Relaxed structures from a DFT study of these cases:
- an As vacancy with added 2 H near the interface of Al2O3 on cation-terminated In0.5Ga0.5As(001)
- an As vacancy near the interface of Al2O3 on cation-terminated In0.5Ga0.5As(001)

They can include metastable forms and reference structures, such as a clean host or a free molecule. Learned potentials proposed many of the starting structures, and made any amorphous part.

A periodic cell (Al58As47Ga28H4In28O98, charge +3), relaxed in r2SCAN:
263
Lattice="11.849 0 0 0 11.7451 0 0.4268 0.5867 31.418" pbc="T T T"
In 6.548 5.654 0.009
In 0.495 0.123 0.055
Ga 9.116 3.158 0.102
O 7.911 10.612 0.145
Ga 2.685 3.342 0.237
In 11.462 6.612 0.272
In 6.16 0.072 0.467
Ga 2.931 9.172 0.84
Ga 9.01 9.291 0.857
As 4.409 4.765 1.505
As 7.673 1.829 1.653
As 10.279 4.729 1.66
As 7.56 7.484 1.736
As 1.711 1.684 1.815
As 1.574 7.478 1.825
As 10.583 10.802 1.881
As 4.439 10.636 1.993
In 0.071 3.228 3.096
In 5.944 3.284 3.053
Ga 9.048 0.385 3.204
Ga 3.133 6.099 3.172
Ga 8.904 6.088 3.228
In 6.019 8.973 3.259
In 0.11 9.127 3.297
Ga 3.031 0.36 3.376
As 1.712 4.648 4.61
As 7.661 10.551 4.597
As 4.487 1.813 4.699
As 10.333 1.856 4.701
As 7.542 4.64 4.677
As 4.359 7.607 4.721
As 10.318 7.59 4.658
As 1.71 10.559 4.779
In 6.065 0.255 6.089
In 11.906 0.318 6.125
Ga 3.057 3.232 6.114
In 0.117 6.137 6.074
In 6.001 6.15 6.135
Ga 8.978 9.091 6.095
Ga 8.939 3.241 6.153
Ga 3.052 9.095 6.198
As 7.614 1.732 7.621
As 1.688 1.771 7.592
As 4.402 4.683 7.609
As 10.341 4.704 7.588
As 1.668 7.609 7.617
As 7.604 7.644 7.591
As 4.447 10.574 7.61
As 10.317 10.565 7.592
Ga 3.06 0.304 9.017
In 5.996 3.203 9.043
In 11.909 3.206 9.044
Ga 3.046 6.145 9.035
Ga 8.983 6.178 9.018
In 11.895 9.081 9.036
Ga 8.974 0.27 9.068
In 6.011 9.092 9.07
As 4.407 1.746 10.546
As 1.663 4.696 10.514
As 7.615 4.698 10.491
As 4.411 7.579 10.529
As 10.331 7.601 10.548
As 1.659 10.589 10.467
As 10.341 1.74 10.567
As 7.604 10.557 10.555
Ga 3.018 3.235 11.92
Ga 3.006 9.092 11.851
In 6.045 0.322 12.003
In 11.957 0.265 12.01
Ga 8.956 3.247 11.954
In 6.05 6.143 11.989
In 11.944 6.135 11.998
Ga 8.948 9.057 11.969
As 4.37 10.504 13.314
As 10.328 10.498 13.43
As 1.729 1.801 13.509
As 7.606 1.856 13.489
As 4.419 4.614 13.473
As 10.314 4.712 13.514
As 7.636 7.58 13.512
As 1.603 7.737 13.456
Ga 3.324 6.46 14.53
Ga 8.982 0.279 14.787
In 11.623 2.902 14.806
In 5.969 9.117 14.799
Ga 3.047 11.901 14.794
In 5.984 3.227 15.075
Ga 9.013 6.172 15.058
In 11.714 8.987 15.058
As 7.533 10.676 16.177
As 4.627 1.311 16.299
As 1.541 10.629 16.259
As 4.46 7.562 16.359
As 7.678 4.588 16.549
As 10.349 1.47 16.551
As 10.388 7.412 16.717
Ga 2.941 9.104 17.463
Ga 8.781 9.098 17.459
In 6.404 6.493 17.769
Ga 8.889 2.823 17.967
In 0.431 0.386 18.104
In 6.385 12.005 18.143
Ga 3.452 1.956 18.204
O 1.679 7.716 18.167
H 2.269 6.957 18.383
O 7.335 8.237 18.389
O 1.65 2.041 18.671
O 7.913 1.528 18.942
O 4.407 3.303 19.023
H 9.738 3.733 18.951
O 3.257 9.987 18.96
O 8.769 10.215 19.072
In 9.652 6.039 19.359
O 4.149 0.845 19.608
H 1.812 5.059 19.569
O 3.262 5.926 19.566
Al 0.914 8.242 19.679
O 5.916 10.535 19.716
Al 4.599 4.821 19.815
O 6.01 5.91 19.763
O 11.33 9.208 19.778
Al 7.275 9.38 19.771
O 0.963 4.621 19.873
O 11.692 11.689 20.026
Al 10.171 10.673 20.131
Al 4.133 10.868 20.132
Al 1.245 2.864 20.184
O 11.85 7.009 20.649
Al 4.48 2.289 20.738
Al 8.045 1.497 20.782
O 11.494 2.545 20.803
O 2.256 8.305 20.84
O 6.329 2.227 20.931
Al 3.164 6.849 21.05
O 9.613 0.544 21.112
O 2.694 2.939 21.176
O 7.208 8.267 21.183
O 4.816 4.069 21.43
Al 0.545 5.53 21.388
Al 6.242 6.749 21.357
O 8.607 3.144 21.494
Al 10.932 8.443 21.473
O 9.544 9.637 21.452
Al 11.445 0.87 21.676
O 3.248 10.624 21.739
O 7.403 11.94 21.948
Al 10.324 3.303 21.975
Al 6.777 3.71 21.965
O 4.614 6.972 21.973
O 2.204 5.702 22.054
O 4.388 1.126 22.203
O 10.951 4.957 22.212
O 1.301 0.956 22.369
O 6.975 5.479 22.352
Al 2.186 9.28 22.363
Al 3.124 4.107 22.518
O 9.853 7.434 22.474
Al 8.447 8.622 22.539
O 0.365 9.131 22.504
Al 6.054 1.056 22.696
Al 9.019 11.518 22.84
Al 2.901 12.058 22.853
O 10.894 11.467 23.039
O 11.07 2.32 23.231
O 6.564 2.699 23.394
Al 10.261 6.092 23.541
O 1.619 3.789 23.608
O 2.897 8.128 23.556
O 4.211 4.776 23.746
O 8.572 10.005 23.711
Al 1.112 2.075 23.81
O 7.616 7.726 23.847
Al 11.878 10.296 23.842
Al 3.826 6.59 23.877
O 8.885 1.219 23.951
O 1.883 10.411 23.994
Al 7.234 6.04 24.079
O 8.945 5.197 24.231
O 6.244 0.46 24.421
O 2.845 1.327 24.35
O 11.79 6.394 24.397
Al 7.384 1.793 24.657
O 5.347 6.863 24.713
Al 1.206 5.147 24.757
Al 10.357 1.702 24.922
Al 2.464 9.026 25.035
Al 8.207 8.963 25.131
O 12.137 1.449 25.228
O 2.653 5.998 25.246
O 11.07 9.592 25.224
Al 5.089 4.589 25.273
O 6.828 4.79 25.259
O 6.406 9.565 25.41
O 9.532 7.569 25.514
Al 8.579 4.167 25.716
Al 11.458 7.815 25.699
O 10.295 3.393 25.757
Al 3.725 1.454 25.906
Al 5.448 8.186 25.915
Al 6.12 11.228 25.902
O 4.683 2.994 25.985
O 7.884 2.551 26.104
O 1.302 8.36 26.15
O 3.775 8.789 26.156
O 9.779 0.519 26.273
O 1.083 4.325 26.317
O 4.6 11.798 26.551
O 8.647 9.707 26.71
Al 10.327 10.533 26.717
Al 0.771 1.07 26.858
O 4.571 5.354 26.885
Al 2.665 5.125 27.045
O 11.202 6.601 27.032
Al 9.433 6.674 27.048
O 2.427 1.507 27.134
Al 11.453 3.695 27.1
O 6.649 7.467 27.056
O 12.129 11.193 27.058
O 6.981 12.081 27.225
O 8.789 5.059 27.254
Al 8.501 1.289 27.396
Al 2.644 8.133 27.555
Al 4.902 3.666 27.764
O 11.572 2.094 27.863
O 1.96 6.494 27.963
Al 7.679 8.84 28.05
Al 5.66 6.338 28.103
O 3.149 3.829 28.219
O 10.863 9.465 28.211
O 4.228 7.584 28.328
Al 12.155 6.237 28.448
O 6.095 9.709 28.412
Al 5.449 12.119 28.386
O 4.95 2.101 28.497
O 6.323 4.621 28.453
O 8.917 7.478 28.461
O 8.87 2.68 28.554
Al 0.399 10.436 28.622
Al 8.069 4.235 28.726
O 11.79 4.526 28.685
O 2 9.543 28.652
Al 3.114 1.966 28.779
O 9.271 12.056 28.823
Al 10.578 1.446 29.235
O 3.741 11.915 29.156
Al 5.222 8.572 29.406
Al 10.035 8.489 29.47
O 8.471 9.507 29.533
O 6.212 7.12 29.721
O 11.473 7.207 29.678
O 11.781 11.8 29.709
Al 3.05 10.477 29.751
Al 8.115 11.166 29.806
O 6.551 12.019 29.845
O 1.743 2.158 29.919
Al 0.662 3.565 30.033
O 8.355 4.771 30.435
O 10.919 2.707 30.574
O 4.199 9.372 30.562
H 4.148 3.28 30.682
O 1.513 4.688 31.07
O 10.494 8.824 31.19
O 2.148 10.77 31.229

A periodic cell (Al58As47Ga28H4In28O98, charge +3), relaxed in r2SCAN:
263
Lattice="11.849 0 0 0 11.7451 0 0.4268 0.5867 31.418" pbc="T T T"
In 6.531 5.66 0.013
In 0.482 0.128 0.061
Ga 9.102 3.162 0.108
Ga 2.675 3.341 0.248
O 7.9 10.62 0.154
In 11.446 6.62 0.281
In 6.147 0.075 0.479
Ga 2.917 9.173 0.845
Ga 8.996 9.296 0.865
As 4.4 4.764 1.518
As 7.665 1.831 1.664
As 10.27 4.73 1.668
As 7.549 7.485 1.746
As 1.701 1.683 1.827
As 1.564 7.478 1.833
As 10.574 10.802 1.891
As 4.428 10.633 2.003
In 0.062 3.23 3.108
In 5.938 3.284 3.066
Ga 9.039 0.385 3.216
Ga 3.123 6.098 3.184
Ga 8.895 6.087 3.237
In 6.01 8.972 3.272
In 0.102 9.128 3.307
Ga 3.023 0.357 3.387
As 1.705 4.647 4.626
As 7.656 10.548 4.612
As 4.481 1.809 4.711
As 10.327 1.853 4.715
As 7.537 4.637 4.691
As 4.352 7.603 4.735
As 10.312 7.587 4.669
As 1.704 10.555 4.793
In 6.06 0.252 6.104
In 11.901 0.314 6.139
Ga 3.053 3.226 6.129
In 0.112 6.138 6.091
In 5.995 6.145 6.15
Ga 8.975 9.086 6.108
Ga 8.934 3.236 6.168
Ga 3.046 9.09 6.214
As 7.611 1.726 7.64
As 1.686 1.762 7.608
As 4.399 4.676 7.626
As 10.341 4.694 7.603
As 1.664 7.607 7.639
As 7.603 7.635 7.605
As 4.443 10.568 7.626
As 10.318 10.555 7.607
Ga 3.056 0.294 9.036
Ga 8.982 6.165 9.031
Ga 8.977 0.262 9.082
In 5.991 3.195 9.065
In 11.912 3.201 9.063
Ga 3.04 6.135 9.053
In 6.012 9.085 9.081
In 11.899 9.087 9.065
As 1.668 4.682 10.541
As 7.623 4.681 10.509
As 4.41 7.573 10.54
As 1.655 10.598 10.508
As 4.399 1.736 10.568
As 10.349 1.725 10.584
As 10.338 7.583 10.56
As 7.606 10.547 10.568
Ga 3.009 9.085 11.867
In 6.042 0.308 12.015
Ga 3.011 3.215 11.96
Ga 8.972 3.227 11.973
In 6.048 6.128 11.991
In 11.934 6.109 12.023
Ga 8.958 9.045 11.969
In 11.974 0.299 12.067
As 4.37 10.495 13.338
As 10.348 10.475 13.431
As 7.608 1.836 13.497
As 4.431 4.598 13.485
As 10.34 4.649 13.531
As 7.627 7.579 13.51
As 1.624 7.703 13.468
As 1.718 1.833 13.592
Ga 3.345 6.434 14.56
In 5.952 9.086 14.824
Ga 3.061 11.908 14.816
Ga 8.987 11.995 14.767
Ga 9.004 6.138 14.993
In 11.756 3.057 15.062
In 5.991 3.211 15.085
In 11.766 8.986 15.051
As 7.556 10.637 16.167
As 4.66 1.292 16.332
As 1.568 10.617 16.29
As 4.49 7.511 16.399
As 10.343 1.407 16.522
As 7.692 4.582 16.541
As 10.355 7.429 16.669
In 11.57 4.971 17.476
Ga 2.972 9.077 17.471
Ga 8.786 9.101 17.528
In 6.487 6.487 17.82
Ga 8.933 2.828 17.911
In 0.415 0.372 18.117
In 6.469 12.002 18.138
Ga 3.445 1.949 18.21
O 1.68 7.681 18.177
O 7.356 8.251 18.446
H 2.308 6.967 18.451
H 10.018 3.852 18.628
O 1.628 2.056 18.652
O 7.958 1.596 18.952
O 4.387 3.31 19.026
O 3.319 9.947 18.965
O 8.758 10.272 19.079
O 4.085 0.855 19.636
H 1.879 5.079 19.584
O 3.226 5.914 19.575
Al 0.889 8.256 19.671
O 5.938 10.584 19.732
O 0.972 4.644 19.785
Al 4.586 4.825 19.821
O 5.986 5.923 19.78
O 11.325 9.25 19.752
Al 7.285 9.409 19.821
O 11.688 11.724 20.05
Al 10.173 10.697 20.149
Al 4.138 10.879 20.138
Al 1.236 2.861 20.178
O 11.827 7.031 20.614
Al 4.459 2.296 20.744
Al 8.039 1.521 20.794
O 11.478 2.585 20.789
O 2.241 8.317 20.827
O 6.313 2.231 20.927
O 9.601 0.56 21.127
Al 3.123 6.851 21.064
O 2.668 2.966 21.173
O 7.167 8.288 21.217
Al 0.481 5.55 21.328
O 4.8 4.072 21.433
Al 6.216 6.762 21.375
Al 10.894 8.417 21.431
O 9.51 9.623 21.425
O 8.592 3.164 21.489
Al 11.425 0.903 21.701
O 3.235 10.628 21.741
Al 10.305 3.329 21.969
Al 6.755 3.725 21.962
O 2.14 5.687 22.019
O 4.577 6.963 21.979
O 7.392 11.957 21.956
O 4.37 1.142 22.213
O 10.944 4.965 22.22
O 1.291 0.977 22.369
O 6.95 5.49 22.364
Al 2.154 9.286 22.352
Al 3.088 4.124 22.523
O 9.837 7.444 22.488
O 0.328 9.132 22.473
Al 8.435 8.622 22.55
Al 6.038 1.069 22.7
Al 8.999 11.536 22.854
Al 2.884 12.061 22.852
O 10.873 11.474 23.044
O 11.052 2.318 23.211
O 6.549 2.712 23.392
Al 10.252 6.095 23.533
O 2.86 8.125 23.547
O 1.611 3.791 23.63
O 4.184 4.793 23.745
O 8.562 10.013 23.713
Al 1.109 2.08 23.82
Al 11.843 10.277 23.823
Al 3.81 6.605 23.889
O 7.601 7.736 23.863
O 8.867 1.238 23.959
O 1.846 10.404 23.98
Al 7.228 6.047 24.085
O 8.934 5.208 24.236
O 6.228 0.476 24.427
O 2.828 1.316 24.359
O 11.767 6.403 24.413
Al 7.364 1.812 24.663
O 5.327 6.877 24.721
Al 1.185 5.157 24.764
Al 10.341 1.713 24.926
Al 2.433 9.028 25.028
Al 8.193 8.973 25.14
O 12.119 1.47 25.232
O 11.05 9.594 25.224
Al 5.07 4.6 25.272
O 6.811 4.8 25.262
O 2.632 6.01 25.252
O 6.391 9.578 25.416
O 9.509 7.583 25.537
Al 8.565 4.179 25.722
Al 11.433 7.818 25.708
O 10.28 3.404 25.76
Al 3.711 1.458 25.912
Al 5.43 8.2 25.922
Al 6.108 11.241 25.908
O 4.665 3.002 25.983
O 7.868 2.564 26.111
O 3.751 8.802 26.145
O 1.28 8.367 26.155
O 9.765 0.53 26.276
O 1.066 4.338 26.326
O 4.588 11.806 26.56
O 8.63 9.724 26.717
Al 10.312 10.541 26.717
Al 0.754 1.08 26.86
O 4.554 5.361 26.886
O 11.182 6.606 27.045
O 2.411 1.512 27.138
Al 11.437 3.706 27.108
Al 2.648 5.135 27.051
Al 9.414 6.682 27.063
O 6.634 7.48 27.062
O 12.112 11.202 27.058
O 6.967 12.093 27.233
O 8.771 5.067 27.262
Al 8.488 1.299 27.401
Al 2.626 8.144 27.551
Al 4.885 3.674 27.764
O 11.558 2.104 27.868
O 1.946 6.505 27.97
Al 5.645 6.346 28.103
Al 7.665 8.854 28.056
O 3.133 3.836 28.222
O 10.848 9.472 28.214
O 4.215 7.6 28.317
O 6.081 9.721 28.421
Al 5.436 12.127 28.394
O 4.934 2.109 28.498
O 6.306 4.629 28.456
Al 12.141 6.245 28.457
O 8.898 7.487 28.476
O 8.855 2.69 28.56
Al 12.234 10.444 28.622
Al 8.051 4.241 28.732
O 11.778 4.533 28.696
O 1.985 9.554 28.653
Al 3.099 1.973 28.783
O 9.259 12.066 28.829
Al 10.568 1.452 29.241
O 3.728 11.923 29.165
Al 5.205 8.579 29.407
Al 10.021 8.499 29.477
O 8.459 9.519 29.54
O 6.187 7.123 29.727
O 11.46 7.216 29.686
O 11.77 11.806 29.713
Al 3.035 10.485 29.756
Al 8.104 11.178 29.814
O 1.73 2.163 29.926
O 6.539 12.031 29.854
Al 0.65 3.571 30.042
O 8.338 4.775 30.443
O 10.907 2.712 30.582
O 4.181 9.375 30.565
H 4.139 3.281 30.694
O 1.504 4.688 31.083
O 10.479 8.831 31.198
O 2.135 10.775 31.237

A periodic cell (Al58As47Ga28H4In28O98, charge +1), relaxed in r2SCAN:
263
Lattice="11.849 0 0 0 11.7451 0 0.4268 0.5867 31.418" pbc="T T T"
In 6.528 5.663 0.023
In 0.483 0.129 0.073
Ga 9.101 3.164 0.106
O 7.894 10.618 0.149
Ga 2.681 3.341 0.254
In 11.438 6.629 0.281
In 6.146 0.081 0.479
Ga 2.918 9.181 0.852
Ga 8.992 9.298 0.869
As 4.399 4.765 1.522
As 7.664 1.836 1.663
As 10.27 4.733 1.666
As 1.702 1.69 1.831
As 1.56 7.484 1.832
As 7.546 7.49 1.752
As 10.57 10.802 1.893
As 4.429 10.64 2.008
In 0.068 3.241 3.124
In 5.94 3.29 3.083
Ga 9.04 0.391 3.227
Ga 3.116 6.101 3.194
Ga 8.896 6.094 3.249
In 6.011 8.982 3.291
In 0.102 9.134 3.324
Ga 3.022 0.362 3.401
As 1.707 4.655 4.642
As 7.656 10.56 4.622
As 4.482 1.814 4.719
As 10.33 1.863 4.714
As 7.537 4.649 4.7
As 4.347 7.604 4.733
As 10.311 7.593 4.677
As 1.703 10.562 4.803
In 6.06 0.262 6.133
In 0.109 6.149 6.121
Ga 8.974 9.095 6.131
In 11.904 0.332 6.162
Ga 3.061 3.231 6.159
Ga 8.943 3.247 6.183
In 5.985 6.15 6.173
Ga 3.043 9.086 6.231
As 7.62 1.743 7.642
As 1.688 1.773 7.625
As 10.34 4.705 7.62
As 7.59 7.648 7.61
As 4.442 10.562 7.627
As 10.319 10.572 7.612
As 4.404 4.679 7.653
As 1.663 7.611 7.658
Ga 3.059 0.283 9.058
Ga 8.983 0.283 9.107
In 6.027 3.216 9.105
In 11.935 3.236 9.101
Ga 3.024 6.124 9.1
Ga 8.967 6.181 9.056
In 6.003 9.09 9.118
In 11.911 9.119 9.089
As 4.432 1.716 10.54
As 10.31 7.633 10.539
As 1.662 10.606 10.541
As 10.357 1.752 10.583
As 1.672 4.688 10.6
As 7.638 4.708 10.557
As 4.399 7.578 10.552
As 7.601 10.571 10.574
Ga 2.985 9.052 11.93
Ga 3.072 3.16 11.983
Ga 9.021 3.258 12.034
In 6.006 6.129 12.042
In 11.885 6.18 12.028
Ga 8.951 9.086 12.005
In 6.049 0.318 12.061
In 11.972 0.337 12.091
As 4.367 10.489 13.349
As 10.336 10.541 13.447
As 7.629 1.854 13.51
As 4.394 4.619 13.472
As 7.618 7.592 13.504
As 1.627 7.667 13.492
As 1.726 1.832 13.581
As 10.408 4.667 13.581
Ga 2.721 5.865 14.826
In 5.872 9.005 14.848
Ga 3.045 11.908 14.821
Ga 9.087 0.382 14.858
In 5.989 3.266 15.043
Ga 9.012 6.151 14.979
In 11.798 9.032 14.995
In 0.632 3.788 15.075
As 7.549 10.66 16.09
As 4.662 1.322 16.306
As 4.315 7.361 16.267
As 1.57 10.63 16.331
As 10.518 1.791 16.35
As 7.678 4.623 16.539
As 10.345 7.512 16.612
Ga 2.987 9.021 17.439
Ga 8.732 9.108 17.456
In 11.387 5.051 17.609
In 6.344 6.523 17.733
Ga 8.935 2.83 17.918
In 0.276 0.502 18.007
In 6.477 11.98 18.068
Ga 3.434 1.917 18.191
O 1.641 7.645 18.174
H 2.265 6.919 18.403
O 7.288 8.258 18.38
O 1.633 2.056 18.655
O 7.956 1.54 18.922
H 9.737 3.821 18.896
O 4.385 3.269 19.04
O 3.408 9.812 18.966
O 8.759 10.215 19.069
O 4.043 0.821 19.636
H 1.907 5.054 19.626
O 3.238 5.876 19.586
Al 0.891 8.218 19.671
O 5.951 10.597 19.727
Al 4.608 4.797 19.803
O 5.989 5.911 19.754
O 11.33 9.209 19.779
Al 7.26 9.387 19.765
O 1.009 4.619 19.866
O 11.677 11.698 19.982
Al 10.179 10.653 20.107
Al 4.144 10.843 20.103
Al 1.256 2.842 20.182
Al 4.458 2.266 20.722
O 11.843 7.007 20.652
Al 8.046 1.489 20.755
O 11.497 2.545 20.796
O 2.241 8.292 20.835
O 6.317 2.198 20.921
Al 3.151 6.84 21.047
O 9.612 0.541 21.11
O 2.685 2.934 21.195
O 7.185 8.273 21.185
Al 6.232 6.744 21.335
O 4.822 4.054 21.426
Al 0.518 5.533 21.361
Al 10.907 8.406 21.439
O 9.536 9.632 21.447
O 8.595 3.13 21.491
Al 11.44 0.846 21.626
O 3.234 10.614 21.729
Al 6.767 3.704 21.938
O 7.41 11.939 21.949
Al 10.314 3.296 21.953
O 4.601 6.962 21.976
O 2.183 5.695 22.058
O 4.383 1.126 22.209
O 10.957 4.937 22.219
O 6.969 5.477 22.341
Al 2.163 9.273 22.346
O 1.287 0.951 22.351
Al 3.114 4.104 22.516
O 9.835 7.43 22.487
Al 8.435 8.618 22.529
O 0.339 9.112 22.493
Al 6.056 1.062 22.669
Al 9.02 11.513 22.82
Al 2.893 12.059 22.826
O 10.893 11.471 23.028
O 11.059 2.337 23.235
O 6.564 2.705 23.38
Al 10.265 6.068 23.504
O 1.617 3.78 23.621
O 2.876 8.124 23.552
O 4.199 4.782 23.739
O 8.564 10.003 23.708
Al 1.087 2.07 23.789
Al 11.855 10.277 23.819
Al 3.811 6.592 23.851
O 7.594 7.729 23.851
O 8.885 1.208 23.951
O 1.852 10.397 23.991
Al 7.253 6.03 24.054
O 8.948 5.202 24.234
O 2.828 1.314 24.339
O 6.238 0.47 24.412
O 11.767 6.39 24.407
Al 7.383 1.798 24.634
Al 1.191 5.142 24.749
O 5.309 6.858 24.726
Al 10.349 1.709 24.911
Al 2.437 9.02 25.026
Al 8.191 8.968 25.125
O 12.126 1.458 25.226
O 2.637 5.993 25.244
O 11.054 9.594 25.222
Al 5.076 4.632 25.27
O 6.82 4.808 25.256
O 6.385 9.573 25.412
O 9.503 7.588 25.539
Al 8.565 4.173 25.718
Al 11.431 7.811 25.694
O 10.278 3.396 25.77
Al 3.713 1.469 25.887
Al 5.425 8.191 25.907
Al 6.112 11.244 25.892
O 4.659 3.022 25.978
O 7.868 2.555 26.089
O 1.279 8.357 26.152
O 3.749 8.796 26.156
O 9.772 0.529 26.28
O 1.062 4.334 26.32
O 4.595 11.819 26.545
O 8.625 9.725 26.707
Al 10.313 10.538 26.705
Al 0.761 1.075 26.848
O 4.552 5.371 26.895
Al 2.645 5.133 27.037
O 11.177 6.605 27.04
O 2.417 1.514 27.124
Al 11.439 3.698 27.105
Al 9.409 6.683 27.057
O 6.619 7.485 27.067
O 12.12 11.199 27.058
O 6.972 12.086 27.229
O 8.762 5.071 27.257
Al 8.489 1.304 27.393
Al 2.624 8.139 27.552
Al 4.881 3.678 27.756
O 11.566 2.095 27.866
O 1.942 6.5 27.965
Al 7.657 8.86 28.045
Al 5.635 6.352 28.111
O 3.128 3.836 28.215
O 10.845 9.475 28.209
O 4.203 7.599 28.34
O 6.074 9.726 28.422
Al 5.438 12.128 28.382
O 4.934 2.112 28.49
O 8.833 2.697 28.545
O 6.298 4.634 28.459
Al 12.136 6.242 28.451
O 8.892 7.49 28.468
Al 12.234 10.44 28.619
Al 8.043 4.248 28.729
O 11.777 4.529 28.692
O 1.984 9.55 28.658
Al 3.099 1.972 28.771
O 9.26 12.077 28.835
O 3.728 11.92 29.15
Al 10.588 1.436 29.242
Al 5.204 8.584 29.412
Al 10.014 8.503 29.47
O 8.454 9.527 29.526
O 6.188 7.129 29.732
O 11.456 7.217 29.68
O 11.776 11.796 29.716
Al 3.036 10.487 29.756
Al 8.1 11.184 29.81
O 6.535 12.036 29.85
O 1.73 2.156 29.915
Al 0.655 3.567 30.036
O 8.338 4.781 30.438
O 10.909 2.707 30.573
O 4.184 9.384 30.569
H 4.133 3.274 30.689
O 1.511 4.683 31.073
O 10.471 8.837 31.188
O 2.14 10.782 31.236
